1. AcSCl (F-43m), (1 1 0) facet, 7.4 Å film: r2SCAN+rVV10 surface energy γ 0.7 J/m2
2. LaAu4 (I4/mmm), (0 0 1) facet, 4.8 Å film: HSE06 (remark: doubtful: it includes the strain energy of another functional's geometry) surface energy γ 0.8 J/m2
3. MgHfZn (P4/nmm), (1 0 0) facet, 6.4 Å film: HSE06 (remark: doubtful: it includes the strain energy of another functional's geometry) surface energy γ 1.4 J/m2
4. Sr2Pt2In (C2/c), (010) surface, 11.9 Å film: vdW-DF2 (remark: doubtful: it includes the strain energy of another functional's geometry) surface energy γ 1.0 J/m2
5. NbCo (Pnma), (0 1 0) facet, 4.0 Å film: mBEEF (remark: doubtful: it includes the strain energy of another functional's geometry) surface energy γ 2.4 J/m2
6. HfTa2MoC3 (R3m), (11-20) facet, 7.8 Å film: HSE06 (remark: doubtful: it includes the strain energy of another functional's geometry) surface energy γ 3.6 J/m2
7. Pd7SnGe2 (I4/mmm), (1 0 0) facet, 6.0 Å film: HSE06 (remark: doubtful: it includes the strain energy of another functional's geometry) surface energy γ 1.2 J/m2
8. Ti3MoGa2 (P4/mmm), (1 1 0) facet, 4.5 Å film: SevenNet-0 (machine-learned potential) surface energy γ 1.4 J/m2
9. KNa4I5 (Immm), (100) surface, 6.9 Å film: HSE06 surface energy γ 0.2 J/m2
10. HfGe (Fm-3m), (0 0 1) facet, 21.5 Å film: r2SCAN surface energy γ 1.0 J/m2
11. Ti3Mo2 (R-3m), (0001) facet, 18.3 Å film: r2SCAN+SOC surface energy γ 2.4 J/m2
12. In2Al2AsSb3 (P3m1), (11-20) surface, 11.0 Å film: MACE-MPA-0 (machine-learned potential) surface energy γ 0.4 J/m2
13. ordered Cd0.8Zn0.2S0.6Se0.4 (Cm), (0 1 0) facet, 6.2 Å film: vdW-DF-cx (remark: doubtful: it includes the strain energy of another functional's geometry) surface energy γ 0.6 J/m2
14. neptunium(III) bromide (NpBr3) (P6_3/m), (0001) facet, 8.7 Å film: PBEsol surface energy γ 0.2 J/m2
15. Cu2MnSiS4 (I-42m), (1 0 0) facet, 10.6 Å film: WC (remark: doubtful: it includes the strain energy of another functional's geometry) surface energy γ 1.0 J/m2
16. FePd2Au (P4/mmm), (110) surface, 7.8 Å film: r2SCAN surface energy γ 1.6 J/m2
17. ZrCo4Ge6 (I-42m), (0 0 1) facet, 8.5 Å film: r2SCAN+rVV10 surface energy γ 1.6 J/m2
18. La2MnNiO6 (P21/c), (010) surface, 10.8 Å film: SevenNet-0 (machine-learned potential) surface energy γ 1.0 J/m2
19. ScPdAuAg (I-4m2), (1 0 0) facet, 6.0 Å film: PET-MAD-S 1.6 (machine-learned potential) surface energy γ 1.4 J/m2
20. CaPtSn (P-62m), (10-10) surface, 19.1 Å film: AM05 (remark: doubtful: it includes the strain energy of another functional's geometry) surface energy γ 1.1 J/m2
21. Hf2NiZnN (P4/nmm), (1 0 0) facet, 8.5 Å film: SevenNet-0 (machine-learned potential) surface energy γ 1.2 J/m2
22. ordered RbCl0.8I0.2 (C2/m), (1 0 0) facet, 20.5 Å film: PBEsol surface energy γ 0.2 J/m2
23. YGeS (P4/nmm), (101) surface, 10.3 Å film: optB86b-vdW (remark: doubtful: it includes the strain energy of another functional's geometry) surface energy γ 1.1 J/m2
24. Rb2Co2NiS4 (Fmmm), (1 1 0) facet, 9.8 Å film: r2SCAN+rVV10 surface energy γ 0.9 J/m2
25. Li2BaGeO4 (I-42m), (100) surface, 5.4 Å film: r2SCAN+D3(BJ)-ATM (remark: doubtful: it includes the strain energy of another functional's geometry) surface energy γ 0.9 J/m2
26. ordered Cd0.75Hg0.25O (Pmn2_1), (0 1 0) facet, 12.7 Å film: r2SCAN surface energy γ 0.7 J/m2
27. Hf2AlC MAX phase (P6_3/mmc), (11-20) facet, 8.1 Å film: r2SCAN surface energy γ 2.4 J/m2
28. Cs2HfCl4Br2 (C2/m), (1 1 0) facet, 12.7 Å film: HSE06 surface energy γ 0.1 J/m2
29. HfTaVC2 (R3m), (11-20) facet, 9.3 Å film: PBEsol surface energy γ 3.3 J/m2
30. GaAl2N3 (C2/m), (100) surface, 6.2 Å film: CHGNet 0.3.0 (machine-learned potential) surface energy γ 0.4 J/m2
31. gallium(II) oxide (GaO) (Immm), (0 1 0) facet, 9.9 Å film: HSE06 surface energy γ 0.5 J/m2
32. corundum-type V2O3 (R-3c), (10-11) surface, 7.9 Å film: r2SCAN (remark: doubtful: the cells may be in different spin or electronic states, so their differences needn't come from the stated change) surface energy γ 1.7 J/m2